{"compound": "amorphous La2O3", "system": "O vacancy, mean over sites", "method": "HSE06", "remark": "this method failed its lab check; a learned potential made the glass", "(−1/−2) charge transition level above the VBM [eV]": 4.51, "(−1/−2) charge transition level below the CBM [eV]": 0.24, "(+1/−1) charge transition level above the VBM [eV]": 4.11, "(+1/−1) charge transition level below the CBM [eV]": 0.64, "(0/−2) charge transition level above the VBM [eV]": 4.33, "(0/−2) charge transition level below the CBM [eV]": 0.42}
{"compound": "glassy Si0.69Zr0.18Al0.13O0.63N0.87", "method": "r²SCAN+rVV10", "remark": "a learned potential made the glass; this method failed its lab check; its conductivities tend to be low", "κAF at 300 K [W/(m K)]": 1.01, "thermal diffusivity at 300 K [mm²/s]": 0.483}